Calculated properties

Hf5Ge3N(11-22) surface [P63/mcm, no. 193] / r2SCAN meta-GGA / WF 3.8 eV
W7Ta(312) surface [P4/mmm, no. 123] / r2SCAN+rVV10 / WF 4.3 eV
Y2Zr3Si4 [P21/c], (100) surface / r2SCAN meta-GGA / WF 4.5 eV
Hf4IrAg [P4/mmm], (001) surface / r2SCAN meta-GGA / WF 4.1 eV
Sn3Ba7O2(100) surface [Cmmm, no. 65] / r2SCAN meta-GGA / WF 2.3 eV
L12 FePd3 [Pm-3m], (221) surface / r2SCAN meta-GGA / WF 4.7 eV
Be2PtTa2(211) surface [P4/mbm, no. 127] / r2SCAN meta-GGA / WF 4.5 eV
Cd4Na3(110) surface [Immm, no. 71] / r2SCAN+rVV10 / WF 3.0 eV
Pd25Ge9(11-20) surface [P-3, no. 147] / r2SCAN+rVV10 / WF 4.7 eV
Zr3P(120) surface [P42/n, no. 86] / r2SCAN meta-GGA / WF 3.5 eV
RbY3S4 [R-3m], (0001) surface / r2SCAN meta-GGA / WF 2.0 eV
Rh6ScGe4(11-22) surface [P-6m2, no. 187] / r2SCAN meta-GGA / WF 4.5 eV
Ti2NbZn [I4/mmm], (112) surface / r2SCAN+rVV10 / WF 4.5 eV
Zr4C2O(201) surface [C2/m, no. 12] / r2SCAN meta-GGA / WF 3.4 eV
In2Li7(01-11) surface [P-3m1, no. 164] / r2SCAN meta-GGA / WF 3.0 eV
In5IrNa(113) surface [P4/mmm, no. 123] / r2SCAN meta-GGA / WF 3.9 eV
Zr2Cd [I4/mmm], (103) surface / r2SCAN meta-GGA / WF 4.2 eV
Ti12Zr6O(10-12) surface [R-3m, no. 166] / r2SCAN meta-GGA / WF 3.6 eV
ZnHf3O(010) surface [Cmcm, no. 63] / r2SCAN meta-GGA / WF 3.6 eV
Y2AsBr2 [R-3m], (0001) surface / r2SCAN meta-GGA / WF 3.8 eV
ZnSc3C(110) surface [Pm-3m, no. 221] / r2SCAN meta-GGA / WF 2.7 eV
CaPdIn2 [Cmcm], (170) surface / r2SCAN meta-GGA / WF 3.4 eV
GaNi6Ti(111) surface [P4/mmm, no. 123], spin-paired calculation / GGA-PBEsol / WF 4.5 eV
NiAs-type PtSn [P63/mmc], (10-10) surface / r2SCAN meta-GGA / WF 4.5 eV